Formula, Case, Functional, Remark, Result
amorphous ternary oxide containing indium and zinc in a mole ratio of 1 to 2, "Zn atom (bonded to 5 O at 1.98 to 2.19 Å), defect-free, quenched sample 3", r²SCAN with semicore states, such values missed their lab check; a learned potential made the glass, electric quadrupole interaction constant C_Q(⁶⁷Zn) -6.8 MHz
a-InGaZnO (In:Ga:Zn = 1:3:6), "O atom (bonded to 1 Ga and 2 Zn; 3.12 Å from the defect) (the higher in coupling of 2 such) at interstitial H (charge -1; as H on metal; nearest metals Zn at 1.7 Å, Zn at 1.7 Å, Zn at 3.1 Å, Zn at 3.1 Å and Zn at 3.3 Å)", HSE06 on r²SCAN geometries, such values missed their lab check; a learned potential made the glass; usually not the lowest form at this charge, NQCC C_Q for ¹⁷O 5.12 MHz
interstitial Mo in amorphous SrTiO₃, "charge +3, mean over cells' lowest sites", r²SCAN, a learned potential made the glass, QTAIM charge of Mo 1.96 e; total spin moment M_tot 3 μB
gaseous P(iPr)Cl2, name: dichloro(isopropyl)phosphine, G0W0@ωB97X-D3(BJ)//ωB97X-D3(BJ), not checked against measurements, "binding energy of occupied level 13 counted down from the HOMO, degenerate levels counted once 20.7 eV; binding energy of occupied level 14 counted down from the HOMO, degenerate levels counted once 22.8 eV; binding energy of occupied level 15 counted down from the HOMO, degenerate levels counted once 25.0 eV; binding energy of occupied level 16 counted down from the HOMO, degenerate levels counted once 25.2 eV; binding energy of occupied level 17 counted down from the HOMO, degenerate levels counted once 26.7 eV"